## a-GeSe, reaction Ge-Ge + CH3OH → Ge-OCH3 + H-Ge of one molecule with one Ge-Ge bond, at one 2.72 Å bond picked as typical, with the attacked Ge bonded to 2 Se and 1 Ge, and the leaving Ge to 2 Se and 2 Ge at angles of 114°, 115° and 127° to the bond, in the product
r2SCAN+rVV10 results
remark: a learned potential made the glass
distance from the attacked Ge to the leaving Ge: 3.46 Å
distance from the attacked Ge to the molecule's O: 1.83 Å
distance from the molecule's O to the transferred H: 2.54 Å
distance from the leaving Ge to the transferred H: 1.55 Å